HSE06+BSE gives CB<sub>4</sub>Cl<sub>6</sub>O (#160) (at a pressure of 1.5 GPa) a binding energy of the first direct exciton of 2.048 eV, a first bright exciton energy E<sub>X</sub> of 3.482 eV and a refractive index at λ = 589 nm from the Bethe–Salpeter equation of 1.912.
HSE06 predicts that FeS (#187) (at a pressure of 6 GPa) (remark: not the ground state) has a theoretical band gap E<sub>g</sub> of 0.0 eV. Measurements on FeS (phase not stated) at ambient pressure find a band gap of 0.1 eV.
SevenNet-0 (machine-learned potential) gives ordered AgIn<sub>0.5</sub>Ga<sub>0.5</sub>Se<sub>2</sub> (#164) a heat of formation of -0.3 eV per atom.
HSE06 gives TaTi<sub>5</sub>Pt<sub>2</sub> (#115) (at the lattice parameters of TaTi<sub>5</sub>Fe<sub>2</sub>) a theoretical band gap E<sub>g</sub> of 0.0 eV.